Simulation summary

crystal  symmetry  method  result
Sr$_{2}$BN$_{2}$F  #62  r2SCAN  slope of the CB edge energy vs. temperature at room temperature in a fixed cell -0.40 meV/K; zero-point renormalization of the conduction band minimum at fixed lattice parameters -177 meV; electron–phonon renormalisation of the conduction band minimum at room temperature with fixed lattice parameters -242 meV
Si$_{2}$ON$_{2}$  #36  r2SCAN  temperature derivative of the valence band maximum energy at room temperature without thermal expansion 0.28 meV/K; shift of the valence band top due to zero-point vibrations in a fixed cell 310 meV; VBM renormalization at room temperature without thermal expansion 357 meV
enargite-type Cu$_{3}$PSe$_{4}$  -  r2SCAN  slope of the CB edge energy vs. temperature at room temperature in a fixed cell -0.16 meV/K; zero-point renormalization of the conduction band minimum at fixed lattice parameters -25 meV; electron–phonon renormalisation of the conduction band minimum at room temperature with fixed lattice parameters -57 meV
monoclinic HfO2  P21/c  r2SCAN  slope of the CB edge energy vs. temperature at room temperature in a fixed cell -0.14 meV/K; zero-point renormalization of the conduction band minimum at fixed lattice parameters -206 meV; electron–phonon renormalisation of the conduction band minimum at room temperature with fixed lattice parameters -222 meV
ordered Ge$_{0.25}$Si$_{0.75}$O$_{2}$  #154  r2SCAN  slope of the CB edge energy vs. temperature at room temperature in a fixed cell -0.53 meV/K; zero-point renormalization of the conduction band minimum at fixed lattice parameters -281 meV; electron–phonon renormalisation of the conduction band minimum at room temperature with fixed lattice parameters -377 meV
FeMg$_{2}$H$_{6}$  #225  r2SCAN  temperature derivative of the valence band maximum energy at room temperature without thermal expansion 0.41 meV/K; shift of the valence band top due to zero-point vibrations in a fixed cell 352 meV; VBM renormalization at room temperature without thermal expansion 412 meV
Sn3GeTe4  R3m  r2SCAN  temperature derivative of the valence band maximum energy at room temperature without thermal expansion -0.18 meV/K; shift of the valence band top due to zero-point vibrations in a fixed cell -4 meV; VBM renormalization at room temperature without thermal expansion -49 meV
Li$_{2}$O  #225  r2SCAN  slope of the CB edge energy vs. temperature at room temperature in a fixed cell -0.12 meV/K; zero-point renormalization of the conduction band minimum at fixed lattice parameters -220 meV; electron–phonon renormalisation of the conduction band minimum at room temperature with fixed lattice parameters -229 meV
Y2HfS5  Pnma  r2SCAN  temperature derivative of the valence band maximum energy at room temperature without thermal expansion 0.21 meV/K; shift of the valence band top due to zero-point vibrations in a fixed cell 60 meV; VBM renormalization at room temperature without thermal expansion 98 meV
Al$_{2}$CaAs$_{2}$O$_{7}$  #155  r2SCAN  slope of the CB edge energy vs. temperature at room temperature in a fixed cell -0.46 meV/K; zero-point renormalization of the conduction band minimum at fixed lattice parameters -357 meV; electron–phonon renormalisation of the conduction band minimum at room temperature with fixed lattice parameters -432 meV
ScAl3N4  Cm  r2SCAN  temperature derivative of the valence band maximum energy at room temperature without thermal expansion 0.34 meV/K; shift of the valence band top due to zero-point vibrations in a fixed cell 267 meV; VBM renormalization at room temperature without thermal expansion 325 meV
MgCu$_{2}$SiS$_{4}$  #31  r2SCAN  slope of the CB edge energy vs. temperature at room temperature in a fixed cell -0.31 meV/K; zero-point renormalization of the conduction band minimum at fixed lattice parameters -74 meV; electron–phonon renormalisation of the conduction band minimum at room temperature with fixed lattice parameters -131 meV